DFT results

We ran PBEsol on GeSiO₄ in #5 and found that its mean electron mass is 0.64 electron masses.